First-principles data

| Crystal | Symmetry | System | Functional | Remark | Result |
|---|---|---|---|---|---|
| rearranged form of fluorinated α-Al2O3(1-102), with terminal F and bridging F, after replacing 0.8 O per nm² by 2 F each | - | cell area 1.22 nm² | r²SCAN+rVV10 | a rebuilt layer, which a real surface needn't reach | mean Bader charge (added F bonded to 2 Al) -0.90 e; mean F-Al bond length (added F bonded to 2 Al) 1.833 Å |
| Mo | Im-3m | randomly placed Ga atoms on Mo sites, 3.0 per 100 lattice sites | LDA on PBEsol geometries | - | density of states at the Fermi level 0.57 states/(eV atom) |
| InGaZnO4 | P2/m | defect pair of a zinc-site vacancy and a tin-on-gallium substitution (VZn–SnGa), ordered cation arrangement, net magnetization 1 μB (q = 0), 0 μB (q = -1) | r²SCAN + one-dimensional multiphonon theory with HSE06 coupling | one charge is never the lowest (negative U); from an extrapolated curve; near or past the s-wave limit, so it only shows fast capture; such values missed their lab check badly, and real capture can be far faster | direct multiphonon capture cross-section at 300 K (hole capture at charge -1) 7.4e-14 cm² |
| oxygen vacancy near the interface of (110)-oriented GaAs with HfO2 | - | 2.0 Å from the upper (110) face of GaAs, interface 1, into amorphous HfO2, 3 Hf bonded | HSE06 | one site in one model; this method missed its lab check; includes rebonding | vertical level above valence band of GaAs (charge +1 to 0) 1.26 eV; relaxation energy after the vertical transition (charge +1 to 0) 0.76 eV; vertical level above valence band of GaAs (charge 0 to +1) -0.32 eV; relaxation energy after the vertical transition (charge 0 to +1) 0.83 eV; mass-weighted displacement ΔQ between the charge states (+1/0) 5.9 amu^½ Å |